With r²SCAN, we obtain for K₂O₆RuSc (Fm3̄m, cubic) a density of 4.206 g/cm³, a mean distance to the nearest neighbour of 2.092 Å, a lattice constant a of 7.967 Å and a mean distance from the Sc site to its 6 nearest neighbours of 2.101 Å.
With PBEsol, we obtain for Th$_2$P$_2$Se (P$\bar{3}$m1, No. 164) a density of 8.027 g/cm³, a mean distance to the nearest neighbour of 2.860 Å, a lattice constant a of 4.843 Å, a lattice constant c of 6.161 Å and a mean distance from the P site to its 4 nearest neighbours of 2.821 Å.
Calculations on AlGa$_3$P$_2$Sb$_2$ (Pm, No. 6) with HSE06 yield a density of 4.605 g/cm³, a mean distance to the nearest neighbour of 2.447 Å, a lattice constant a of 6.737 Å, a lattice constant b of 4.090 Å, a lattice constant c of 7.089 Å and a β of the conventional cell of 90.07 °.
Calculations on La$_2$Y$_4$SnSiC$_2$ (I4/mmm, No. 139) with r²SCAN yield a density of 5.434 g/cm³, a mean distance to the nearest neighbour of 2.672 Å, a lattice constant a of 6.912 Å, a lattice constant c of 10.29 Å, a mean distance from Y to its 2 nearest neighbours of 2.444 Å and a mean distance from La to its 2 nearest neighbours of 2.572 Å.
With r²SCAN, we obtain for Cu4Si2Te5S (Cm) a density of 5.552 g/cm³, a mean distance to the nearest neighbour of 2.437 Å, a lattice constant a of 7.072 Å, a lattice constant b of 12.33 Å, a lattice constant c of 7.069 Å and a β of the conventional cell of 108.0 °.
With PBEsol, we obtain for gallium tantalate (F$\bar{4}$3m, No. 216) a density of 3.479 g/cm³, a mean distance to the nearest neighbour of 1.821 Å, a lattice constant a of 8.438 Å and a mean distance from the Ta site to its 4 nearest neighbours of 1.836 Å.
Calculations on Lu$_3$SeS$_2$ (P$\bar{3}$m1, No. 164) with r²SCAN yield a density of 9.158 g/cm³, a mean distance to the nearest neighbour of 2.689 Å, a lattice constant a of 3.851 Å, a lattice constant c of 9.429 Å and a mean distance from the Lu site to its 6 nearest neighbours of 2.725 Å.
Calculations on the Y-Co-Al-Ga compound Y$_2$Co$_4$AlGa$_3$ (Amm2, No. 38) with r²SCAN yield a density of 6.778 g/cm³, a mean distance to the nearest neighbour of 2.470 Å, a lattice constant a of 5.719 Å, a lattice constant b of 5.720 Å, a lattice constant c of 9.730 Å and a mean distance from the Co site to its 4 nearest neighbours of 2.321 Å.
With HSE06, we obtain for sodium actinium lutetium sulfide (Na$_2$AcLuS$_4$) (P2/m, No. 10) a density of 4.838 g/cm³, a mean distance to the nearest neighbour of 2.825 Å, a lattice constant a of 7.101 Å, a lattice constant b of 4.123 Å, a lattice constant c of 7.177 Å and a β of the conventional cell of 109.8 °.
Calculations on LaYMo2N6 (Pm) with HSE06 yield a density of 5.237 g/cm³, a mean distance to the nearest neighbour of 1.948 Å, a lattice constant a of 5.654 Å, a lattice constant b of 3.765 Å, a lattice constant c of 7.922 Å and a β of the conventional cell of 108.7 °.
Calculations on Ti₂SSeTe₂ (R3m) with rVV10 yield a density of 5.171 g/cm³, a mean distance to the nearest neighbour of 2.623 Å, a lattice constant a of 3.621 Å, a lattice constant c of 39.20 Å and a mean distance from the Ti site to its 6 nearest neighbours of 2.681 Å.
With r²SCAN, we obtain for sodium aluminum lead oxide (NaAlPb$_2$O$_6$) (R3, No. 146) a density of 7.634 g/cm³, a mean distance to the nearest neighbour of 2.000 Å, a lattice constant a of 5.403 Å, a lattice constant c of 14.46 Å and a mean distance from the Al site to its 6 nearest neighbours of 1.931 Å.